We ran B3LYP-D4/C-PCM with 12 explicit outer waters on Ge(C2H3O2)(OH)5²⁻ (aq) (octahedral, singlet, ligand bound by 1 carboxyl O; ligand, in any protonation state: acetate) and found that its mean bond length from Ge to the ligand's carboxyl O is 2.070 Å, its mean bond length from Ge to hydroxide is 1.894 Å, its number of hydrogen bonds donated to the outer waters is 1 and its number of hydrogen bonds accepted from the outer waters is 10.